Relaxed structures from a DFT study of Cr on Ga's site at the perfect basal screw dislocation in GaN (P63mc)

They can include metastable forms and reference structures, such as a clean host or a free molecule. Learned potentials proposed many of the starting structures, and made any amorphous part.

The defect in the dipole's cell (CrGa287N288, net moment 3 μB), relaxed in r2SCAN:
576
Lattice="16.6421 -15.5336 1.5917 16.5744 15.5336 -1.592 0 0 12.7345" pbc="T T T"
N 23.275 7.444 -0.682
Ga 10.354 8.083 -0.63
N 12.193 7.449 -0.483
Ga 21.439 8.092 -0.507
N 21.44 10.045 -0.491
Ga 12.205 10.668 -0.492
N 21.432 4.878 -0.402
Ga 12.212 5.501 -0.422
N 17.802 7.465 -0.365
Cr 15.914 8.033 -0.436
N 15.907 9.999 -0.411
Ga 17.743 10.664 -0.389
N 15.908 4.888 -0.322
Ga 17.759 5.513 -0.313
N 17.734 12.62 -0.32
Ga 15.896 13.258 -0.298
N 12.201 2.263 -0.184
Ga 21.404 2.927 -0.243
N 17.722 2.282 -0.134
Ga 15.893 2.927 -0.148
N 15.928 -0.315 0.137
Ga 17.755 0.333 0.113
N 21.446 -0.318 0.203
Ga 12.239 0.318 0.181
N 3.859 2.273 0.209
Ga 29.744 2.91 0.196
N 17.768 -2.901 0.324
Ga 15.93 -2.265 0.3
Ga 23.253 0.351 0.276
N 12.247 -2.917 0.39
Ga 21.461 -2.27 0.419
N 10.429 -0.324 0.378
N 26.001 2.247 0.351
Ga 10.414 -2.268 0.534
N 23.297 -2.893 0.628
Ga 7.607 2.903 0.561
N 7.609 4.853 0.61
Ga 26.054 5.489 0.631
N 10.406 -5.499 0.655
Ga 23.306 -4.848 0.654
N 27.007 -5.499 0.937
Ga 6.704 -4.848 0.942
N 9.425 7.442 0.949
Ga 24.207 8.085 0.889
N 6.692 -2.893 0.967
Ga 24.219 2.903 1.034
N 24.224 4.853 0.986
Ga 9.439 5.49 0.962
Ga 27.02 -2.269 1.059
N 20.53 7.462 1.11
Ga 13.136 8.087 1.107
N 13.137 10.033 1.103
Ga 20.513 10.682 1.119
N 28.852 -2.92 1.202
Ga 4.856 -2.27 1.177
N 27.038 -0.325 1.215
N 9.391 2.248 1.242
N 13.147 4.862 1.193
Ga 20.51 5.515 1.195
N 14.98 7.458 1.19
Ga 18.694 8.101 1.206
N 18.676 10.049 1.197
Ga 14.981 10.655 1.184
Ga 6.644 0.35 1.319
N 18.672 4.87 1.283
Ga 14.981 5.503 1.267
N 14.976 12.611 1.275
Ga 18.659 13.263 1.279
N 4.838 -0.319 1.392
Ga 28.849 0.313 1.412
N 20.471 2.275 1.389
Ga 13.134 2.914 1.396
Ga 18.648 2.922 1.438
N 32.536 -0.325 1.457
Ga 1.147 0.325 1.482
N 14.969 2.277 1.458
N 15.002 -13.267 1.725
N 18.685 -0.313 1.73
Ga 15 0.326 1.71
Ga 20.51 0.34 1.747
Ga 18.678 -12.614 1.753
N 13.176 -0.321 1.787
N 28.813 2.259 1.778
Ga 4.792 2.925 1.84
N 18.696 -10.663 1.912
Ga 15.016 -10.032 1.922
N 15.009 -2.908 1.907
Ga 18.692 -2.264 1.908
Ga 26.987 2.906 1.945
N 13.181 -10.676 1.988
Ga 20.532 -10.022 1.999
N 15.009 -8.081 1.994
Ga 18.693 -7.438 2.009
N 18.696 -5.488 1.999
Ga 15.01 -4.858 1.994
N 20.529 -2.9 2.011
Ga 13.171 -2.271 1.955
N 24.295 -0.312 2.019
Ga 9.445 0.319 1.96
N 6.588 2.242 2.025
N 20.532 -8.073 2.095
Ga 13.17 -7.447 2.062
N 13.173 -5.499 2.076
Ga 20.537 -4.853 2.072
N 9.469 -8.091 2.237
N 9.465 -2.906 2.167
Ga 24.247 -2.256 2.23
N 26.999 4.849 2.183
Ga 6.66 5.489 2.191
Ga 24.231 -7.448 2.3
N 24.239 -5.493 2.268
Ga 9.475 -4.857 2.261
N 7.637 -5.493 2.512
Ga 26.077 -4.857 2.516
Ga 7.642 -2.256 2.548
N 23.282 7.443 2.506
N 26.07 -2.907 2.609
N 10.387 4.851 2.593
Ga 23.277 5.489 2.59
Ga 10.365 8.083 2.551
N 12.208 7.451 2.698
Ga 21.449 8.094 2.683
N 21.443 10.047 2.696
Ga 12.211 10.666 2.691
N 3.925 -2.9 2.769
Ga 29.781 -2.279 2.819
N 7.688 -0.312 2.758
Ga 26.054 0.318 2.816
N 23.2 2.242 2.755
Ga 10.377 2.908 2.831
N 21.435 4.876 2.784
Ga 12.218 5.501 2.762
N 17.749 7.458 2.788
Ga 15.909 8.092 2.778
N 15.905 10.04 2.781
Ga 17.743 10.68 2.792
Ga 21.405 2.926 2.941
N 15.908 4.867 2.869
Ga 17.745 5.51 2.866
N 17.736 12.63 2.864
Ga 15.896 13.26 2.884
N 2.077 -0.319 3.048
N 29.785 -0.329 2.988
Ga 3.901 0.337 3.033
N 12.204 2.263 2.998
Ga 15.893 2.917 3.038
Ga 31.609 0.318 3.066
N 17.724 2.276 3.05
N 17.756 -13.262 3.322
Ga 15.925 -12.621 3.332
N 15.928 -0.316 3.32
Ga 17.757 0.329 3.297
N 21.446 -0.319 3.388
Ga 12.24 0.318 3.364
N 3.859 2.273 3.392
Ga 29.744 2.91 3.379
N 15.938 -10.671 3.5
Ga 17.773 -10.026 3.51
N 17.768 -2.901 3.508
Ga 15.929 -2.266 3.483
Ga 23.253 0.35 3.46
N 26.002 2.247 3.535
N 21.461 -10.658 3.592
Ga 12.255 -10.035 3.604
N 17.771 -8.076 3.593
Ga 15.931 -7.442 3.585
N 15.934 -5.492 3.588
Ga 17.772 -4.852 3.582
N 12.247 -2.917 3.574
Ga 21.462 -2.27 3.602
N 10.43 -0.324 3.561
N 12.243 -8.085 3.662
Ga 21.463 -7.442 3.701
N 21.467 -5.489 3.68
Ga 12.246 -4.865 3.674
Ga 10.414 -2.268 3.717
Ga 7.608 2.903 3.744
Ga 10.403 -7.451 3.815
N 10.407 -5.499 3.84
Ga 23.307 -4.848 3.837
N 23.298 -2.893 3.811
N 7.611 4.853 3.793
Ga 26.055 5.489 3.816
N 23.299 -8.09 3.87
N 27.012 -5.499 4.12
Ga 6.706 -4.847 4.127
Ga 9.442 5.49 4.144
N 9.429 7.443 4.128
Ga 24.211 8.086 4.075
N 6.693 -2.892 4.151
Ga 27.021 -2.27 4.242
Ga 24.219 2.903 4.219
N 24.225 4.852 4.171
N 20.506 7.462 4.283
Ga 13.136 8.086 4.299
N 13.138 10.034 4.289
Ga 20.508 10.68 4.302
N 28.854 -2.92 4.385
Ga 4.856 -2.27 4.362
N 27.038 -0.325 4.398
N 9.392 2.248 4.425
N 13.147 4.86 4.378
Ga 14.982 5.505 4.446
Ga 20.504 5.513 4.376
N 14.977 7.454 4.37
Ga 18.667 8.096 4.373
N 18.667 10.046 4.376
Ga 14.976 10.674 4.371
Ga 6.644 0.35 4.503
N 18.667 4.873 4.463
N 14.974 12.623 4.461
Ga 18.659 13.267 4.464
N 4.838 -0.319 4.576
N 32.536 -0.322 4.639
Ga 28.849 0.314 4.595
N 14.968 2.272 4.644
N 20.469 2.275 4.572
Ga 13.135 2.913 4.58
Ga 18.647 2.923 4.62
Ga 1.148 0.325 4.665
N 15.002 -13.266 4.908
Ga 18.678 -12.614 4.936
N 18.685 -0.314 4.915
Ga 15 0.323 4.894
Ga 20.51 0.34 4.931
N 13.176 -0.322 4.971
N 28.813 2.26 4.961
Ga 4.793 2.925 5.024
N 18.696 -10.663 5.096
Ga 15.016 -10.032 5.105
N 15.009 -2.908 5.091
Ga 13.171 -2.271 5.139
Ga 18.692 -2.265 5.092
Ga 9.445 0.319 5.144
Ga 26.987 2.906 5.129
N 13.182 -10.676 5.172
Ga 20.533 -10.022 5.182
N 15.01 -8.081 5.177
Ga 13.17 -7.447 5.246
Ga 18.693 -7.438 5.192
N 18.696 -5.488 5.183
Ga 15.01 -4.858 5.178
N 20.529 -2.901 5.195
N 24.295 -0.312 5.203
N 6.589 2.242 5.208
N 20.532 -8.073 5.277
N 13.173 -5.499 5.26
Ga 20.537 -4.853 5.255
N 9.471 -8.092 5.422
Ga 9.476 -4.856 5.445
N 9.465 -2.906 5.351
Ga 24.248 -2.256 5.413
N 26.999 4.849 5.367
Ga 6.661 5.489 5.374
Ga 24.234 -7.448 5.481
N 24.241 -5.493 5.45
N 7.639 -5.493 5.697
Ga 26.079 -4.857 5.698
Ga 7.642 -2.256 5.732
N 23.272 7.444 5.686
Ga 10.362 8.083 5.734
N 26.071 -2.907 5.792
N 10.386 4.85 5.777
Ga 23.274 5.49 5.773
N 7.688 -0.312 5.942
N 23.198 2.242 5.939
Ga 12.217 5.501 5.945
N 12.203 7.45 5.881
Ga 21.435 8.092 5.86
N 21.438 10.045 5.878
Ga 12.208 10.667 5.874
N 3.923 -2.901 5.953
Ga 29.778 -2.274 6.003
Ga 26.054 0.319 5.999
Ga 10.376 2.907 6.014
N 21.431 4.877 5.967
Ga 17.74 5.51 6.048
N 17.738 7.459 5.968
Ga 15.897 8.093 5.962
N 15.9 10.042 5.963
Ga 17.739 10.68 5.974
N 17.735 12.63 6.047
Ga 21.403 2.927 6.124
N 15.904 4.865 6.052
Ga 15.895 13.265 6.069
N 2.077 -0.317 6.232
N 29.784 -0.325 6.172
Ga 3.901 0.339 6.216
Ga 31.608 0.319 6.249
N 12.203 2.263 6.181
N 17.723 2.276 6.234
Ga 15.892 2.916 6.221
N 17.757 -13.262 6.506
Ga 15.926 -12.62 6.515
N 15.928 -0.316 6.504
Ga 12.24 0.318 6.547
Ga 17.756 0.33 6.481
N 21.446 -0.318 6.571
Ga 23.253 0.35 6.644
N 3.86 2.274 6.576
Ga 29.744 2.91 6.563
N 15.938 -10.67 6.684
Ga 17.773 -10.026 6.694
N 17.768 -2.902 6.692
Ga 15.93 -2.266 6.667
N 10.43 -0.324 6.745
N 26.001 2.248 6.718
N 21.461 -10.658 6.775
Ga 12.256 -10.035 6.788
N 12.244 -8.084 6.846
N 17.771 -8.076 6.777
Ga 15.932 -7.442 6.769
N 15.934 -5.492 6.771
Ga 17.772 -4.852 6.766
N 12.247 -2.918 6.758
Ga 21.461 -2.27 6.786
Ga 21.463 -7.442 6.883
N 21.467 -5.489 6.863
Ga 12.246 -4.865 6.858
Ga 10.414 -2.268 6.901
Ga 7.607 2.902 6.928
Ga 10.404 -7.451 6.999
N 10.407 -5.499 7.024
Ga 23.307 -4.847 7.02
N 23.298 -2.892 6.994
N 7.609 4.852 6.976
Ga 26.054 5.49 6.998
N 23.298 -8.09 7.051
N 27.01 -5.499 7.303
Ga 6.703 -4.848 7.31
N 6.691 -2.893 7.334
Ga 9.438 5.49 7.327
N 9.42 7.442 7.307
Ga 24.206 8.086 7.255
Ga 27.02 -2.269 7.426
Ga 24.219 2.903 7.402
N 24.223 4.853 7.353
Ga 4.855 -2.271 7.545
N 14.969 7.453 7.547
N 20.5 7.462 7.466
Ga 13.126 8.086 7.483
N 13.134 10.035 7.472
Ga 20.505 10.679 7.485
N 28.853 -2.919 7.568
N 27.037 -0.325 7.582
N 9.39 2.246 7.608
N 13.143 4.86 7.562
N 18.663 4.875 7.647
Ga 14.978 5.504 7.627
Ga 20.501 5.514 7.559
Ga 18.659 8.096 7.555
N 18.664 10.045 7.558
Ga 14.972 10.675 7.554
N 14.973 12.624 7.644
Ga 18.658 13.266 7.647
Ga 6.644 0.35 7.687
N 4.837 -0.32 7.76
N 32.536 -0.319 7.824
Ga 1.148 0.327 7.849
Ga 28.848 0.316 7.779
N 14.967 2.272 7.828
N 20.468 2.276 7.756
Ga 13.133 2.913 7.764
Ga 18.645 2.924 7.803
N 15.002 -13.266 8.092
Ga 18.679 -12.613 8.12
N 18.685 -0.314 8.099
Ga 14.999 0.324 8.078
Ga 20.509 0.341 8.114
N 28.813 2.261 8.145
N 13.176 -0.323 8.155
Ga 4.793 2.926 8.208
N 18.697 -10.663 8.279
Ga 15.016 -10.032 8.289
N 15.009 -2.908 8.275
Ga 13.171 -2.272 8.322
Ga 18.692 -2.264 8.276
Ga 9.444 0.318 8.327
Ga 26.987 2.907 8.312
N 13.182 -10.676 8.356
Ga 20.533 -10.021 8.365
N 15.01 -8.081 8.361
Ga 13.171 -7.447 8.43
Ga 18.694 -7.438 8.376
N 13.173 -5.499 8.444
N 18.697 -5.488 8.367
Ga 15.01 -4.858 8.362
Ga 20.537 -4.853 8.439
N 20.529 -2.901 8.378
N 24.294 -0.311 8.387
N 6.588 2.242 8.392
N 20.533 -8.072 8.461
N 9.464 -2.906 8.534
N 26.998 4.85 8.55
N 9.468 -8.091 8.604
N 24.238 -5.492 8.634
Ga 9.474 -4.857 8.628
Ga 24.247 -2.255 8.597
Ga 6.66 5.489 8.558
Ga 24.229 -7.448 8.663
N 7.637 -5.493 8.879
Ga 26.076 -4.855 8.881
Ga 7.641 -2.256 8.915
N 23.272 7.444 8.868
Ga 10.346 8.085 8.912
N 26.069 -2.905 8.975
N 10.38 4.848 8.96
Ga 23.274 5.489 8.955
Ga 21.437 8.093 9.039
N 3.922 -2.902 9.136
N 7.687 -0.312 9.126
N 23.198 2.243 9.122
N 21.431 4.877 9.148
Ga 12.209 5.501 9.126
N 12.176 7.449 9.052
Ga 15.883 8.095 9.139
N 15.897 10.041 9.143
N 21.439 10.045 9.059
Ga 12.202 10.671 9.055
Ga 29.777 -2.272 9.187
Ga 26.053 0.319 9.183
Ga 10.374 2.906 9.198
N 15.901 4.869 9.235
Ga 17.738 5.512 9.233
N 17.73 7.462 9.158
Ga 17.738 10.678 9.158
N 17.734 12.628 9.231
Ga 21.403 2.927 9.307
Ga 15.894 13.259 9.255
N 2.077 -0.317 9.416
N 29.783 -0.324 9.355
Ga 3.9 0.338 9.4
Ga 31.608 0.319 9.434
N 12.201 2.261 9.364
N 17.722 2.279 9.417
Ga 15.891 2.918 9.405
N 17.757 -13.261 9.69
Ga 15.926 -12.62 9.699
N 15.927 -0.314 9.689
Ga 12.239 0.317 9.73
Ga 17.756 0.331 9.665
Ga 29.744 2.91 9.747
N 21.445 -0.318 9.755
Ga 23.253 0.351 9.827
N 3.859 2.274 9.759
N 15.938 -10.671 9.867
Ga 17.774 -10.026 9.877
Ga 17.772 -4.852 9.95
N 12.247 -2.918 9.941
N 17.768 -2.901 9.875
Ga 15.929 -2.265 9.851
N 10.429 -0.325 9.928
N 26.001 2.248 9.902
N 21.461 -10.657 9.959
Ga 12.255 -10.035 9.971
N 12.242 -8.084 10.029
N 17.771 -8.076 9.961
Ga 15.932 -7.442 9.953
N 15.934 -5.492 9.955
N 21.467 -5.488 10.047
Ga 12.246 -4.865 10.041
Ga 21.461 -2.269 9.97
Ga 21.462 -7.441 10.068
Ga 10.414 -2.269 10.085
Ga 7.607 2.903 10.112
N 23.298 -8.09 10.236
Ga 10.402 -7.451 10.182
N 10.406 -5.499 10.207
Ga 23.306 -4.847 10.204
N 23.297 -2.892 10.179
N 7.608 4.852 10.16
Ga 26.054 5.49 10.182
Ga 24.206 8.085 10.439
N 27.004 -5.497 10.486
Ga 6.703 -4.848 10.492
N 6.691 -2.893 10.517
N 24.223 4.853 10.537
Ga 9.438 5.49 10.512
N 9.422 7.443 10.497
Ga 27.019 -2.268 10.61
Ga 24.219 2.903 10.585
N 20.51 7.462 10.646
Ga 4.854 -2.271 10.728
N 13.134 4.855 10.744
Ga 20.505 5.514 10.742
N 14.902 7.456 10.698
Ga 13.092 8.091 10.652
Ga 18.675 8.099 10.738
N 13.124 10.037 10.652
N 18.669 10.046 10.739
Ga 14.968 10.657 10.741
Ga 20.509 10.68 10.668
N 28.851 -2.917 10.751
N 27.037 -0.324 10.766
N 9.39 2.247 10.792
N 18.666 4.877 10.828
Ga 14.961 5.506 10.801
N 14.974 12.612 10.831
Ga 18.658 13.262 10.832
N 4.837 -0.32 10.943
Ga 6.644 0.35 10.87
N 20.468 2.277 10.939
Ga 13.129 2.91 10.947
N 32.535 -0.324 11.008
Ga 1.147 0.324 11.034
Ga 28.849 0.315 10.963
N 14.967 2.277 11.013
Ga 18.646 2.925 10.986
N 15.002 -13.266 11.276
Ga 18.678 -12.614 11.304
N 13.176 -0.321 11.338
N 18.685 -0.312 11.282
Ga 15 0.327 11.263
Ga 20.509 0.341 11.298
N 28.813 2.26 11.329
Ga 4.792 2.925 11.391
N 13.182 -10.676 11.539
N 18.696 -10.663 11.463
Ga 15.016 -10.032 11.473
Ga 20.533 -10.021 11.549
N 15.01 -8.081 11.545
Ga 15.01 -4.857 11.545
N 15.009 -2.907 11.458
Ga 13.171 -2.27 11.506
Ga 18.691 -2.264 11.459
Ga 9.444 0.318 11.511
Ga 26.987 2.906 11.496
N 20.532 -8.073 11.645
Ga 13.17 -7.447 11.613
Ga 18.693 -7.438 11.56
N 13.173 -5.499 11.628
N 18.697 -5.488 11.55
Ga 20.537 -4.853 11.622
N 20.529 -2.9 11.562
N 24.295 -0.312 11.57
N 6.588 2.242 11.576
N 9.464 -2.906 11.718
N 26.998 4.85 11.733
Ga 6.66 5.489 11.742
N 9.468 -8.091 11.788
N 24.238 -5.493 11.818
Ga 9.474 -4.857 11.811
Ga 24.247 -2.256 11.781
Ga 24.229 -7.448 11.85
N 7.637 -5.493 12.062
Ga 26.076 -4.856 12.066
Ga 7.641 -2.256 12.099
N 10.383 4.85 12.145
Ga 23.275 5.49 12.139
N 26.069 -2.906 12.16
N 3.923 -2.902 12.32
N 7.687 -0.312 12.309
N 23.199 2.243 12.305
Ga 29.778 -2.278 12.371
Ga 26.053 0.319 12.367
Ga 10.374 2.907 12.382
N 29.784 -0.328 12.539
N 2.076 -0.321 12.6
Ga 3.9 0.337 12.584
Ga 31.608 0.318 12.618
N 17.757 -13.263 12.874
Ga 15.925 -12.621 12.883
N 15.938 -10.671 13.051
N 21.461 -10.658 13.143
Ga 17.773 -10.026 13.061
N 17.771 -8.076 13.144
Ga 15.931 -7.442 13.136
N 15.934 -5.492 13.139
Ga 17.772 -4.852 13.133
Ga 12.255 -10.035 13.155
N 12.242 -8.085 13.212
N 21.467 -5.489 13.231
Ga 12.245 -4.865 13.225
Ga 21.462 -7.441 13.252
N 23.298 -8.09 13.421
Ga 10.402 -7.451 13.365
